DFT results

Crystal, Functional, Result
Mg MOF-74 with Ni on 2 of six sites and F on its rings, PBE-D4, binding of PH3 96.6 kJ/mol; binding of CO2 44.8 kJ/mol; largest sphere that fits 11.2 Å; largest sphere that passes 9.7 Å
Zn-MOF-74 with Mn substituted at 3 of the six metal sites and F on the linker rings, PBE-D4, binding of PH3 72.1 kJ/mol; density 1.29 g/cm³; largest sphere that fits 11.6 Å; largest sphere that passes 10 Å
Mg-MOF-74 with Mn substituted at 2 of the six metal sites and Cl on the linker rings, PBE-D4, binding of PH3 74.6 kJ/mol; density 1.22 g/cm³; largest sphere that passes 8.5 Å
Zn-MOF-74 with Cd substituted at 1 of the six metal sites and N on the linker rings, the DFT code (rVV10), binding of PH3 77.4 kJ/mol; binding of CO2 43.3 kJ/mol; largest sphere that fits 11.1 Å; largest sphere that passes 10 Å